According to the learned potential PET-MAD, at its own relaxed structure and not DFT's, ThRuC (P4_2/mmc) has a volume after relaxation with a machine learning potential of 17.58 Å³ per atom, a MLIP formation energy (MLIP-relaxed structures) of -0.314 eV per atom and a MLIP energy above competing phases (MLIP-relaxed structures) of 134 meV/atom.
According to r²SCAN+rVV10, CuGaSi2As4 (I-4) has a static dielectric constant ε_0 of 14.6.
According to BEEF-vdW against the same mixture, HfTiRu2 (P4/mmm) (compare: mixture) has a formation energy from competing phases (BEEF-vdW) of 26 meV/atom.
At the r2SCAN level, Ra2LaNbO6 (C2/m) shows a formation energy from the elements of -3.24 eV per atom.
According to HSE06, K4Ag2O (I4/mmm) has a computed direct band gap of 1.71 eV.
According to a calculation of effective masses (r²SCAN on HSE06's structure, without spin-orbit coupling), double perovskite Ba2MgWO6 (Fm-3m) has a r²SCAN mean hole effective mass m_h* of 2.27 m₀, a m*_DOS,e of 2.88 m₀, an effective electron mass m_n* in the direction of lowest mass of 1.19 m₀, a heaviest principal electron mass of 1.19 m₀, a CB to CB+1 separation ΔE at the CBM k-point of 1.13 eV and a hole DOS mass of 7.61 m₀.
At the HSE06 level, Zr(SeO3)F2 (Pnma) shows a computed direct band gap of 5.79 eV.
At the r²SCAN, of the electrons alone level, lead iodide (Pnma) shows a double refraction of 0.148 and an index of refraction (n) of 2.589. Measurements on PbI2 (P-3m1) find a refractive index of 2.7.
According to r²SCAN+rVV10, cubic rubidium hexabromostannate has an electron Fröhlich coupling constant α of 2.83, a binding energy of the large electron polaron of 40.4 meV, a dimensionless Fröhlich parameter α (holes) of 6.15, a mean longitudinal optical phonon energy ħω_LO of 14 meV and a static relative permittivity ε_s entering the polaron model of 6.8.
At the r2SCAN level, LiMnSe2 (I4_1/amd) shows a magnetization M of 1.00 μB/atom.
According to HSE06, Mg2PaN3 (C2/m) has a computed E_gap of 3.15 eV.
At the HSE06 level, SrGaGeH (P3m1) shows a formation energy from the elements of -0.53 eV per atom.
According to r²SCAN+D4, 2H-MoS2 (P63/mmc) has a density of 4.83 g/cc and a formation energy with respect to competing phases of -252 meV/atom. In the lab, it shows a density of 5.024 g/cm³.
According to r2SCAN, RbSb(BF4)F3 (R3) has a cell volume per atom of 16.9 Å³ per atom.
At the r²SCAN+rVV10 level, Cs2PdBi2 (Cmcm) shows a cell volume per atom of 39.9 Å³ per atom.
At the HSE06 level, Rb3Hg4Ge3F19 (C2/m) shows a computed direct band gap of 5.33 eV, a computed SOC-corrected band gap of 5.39 eV, a density of 4.62 g/cc and a formation energy with respect to competing phases of 76 meV/atom.
At the HSE06 level, c-sodium tetraselenophosphate shows a computed E_gap of 2.16 eV.
At the r2SCAN level, Ba2ZnAs2 (Ibam) shows a formation energy from the elements of -1.17 eV per atom.
According to r²SCAN, of the electrons alone, at long wavelengths, bismuth selenide (C2/m) has a double refraction of 0.235 and an index of refraction (n) of 4.164.
According to r²SCAN, of the electrons alone, at long wavelengths, NaTiO(BO3) (Pnma) has an index of refraction (n) of 1.958 and a double refraction of 0.445.
At the HSE06 level, potassium iodide (Pm-3m) shows a computed E_gap of 4.41 eV. In experiments on KI (rocksalt, Fm-3m), the band gap is 6.3 eV (80 K, direct, Γ15(3/2)-Γ1 interband threshold, optical absorption).
At the r2SCAN level, Ga3(AsO4)(PO4)2 (I-4) shows a density of 3.25 g/cc, a formation energy with respect to competing phases of 12 meV/atom and a cohesive energy E_c of 4.98 eV per atom.
At the r²SCAN+rVV10 level, CaPbSb2Br4 (P3m1) shows a formation energy from the elements of -1.21 eV per atom.
According to r²SCAN+rVV10, ZrHg3Cd5 (Fmm2) has a density of 10.83 g/cc, a formation energy with respect to competing phases of 59 meV/atom, a cohesive energy E_c of 1.68 eV per atom and a DOS at the Fermi level of 0.37 per eV per atom.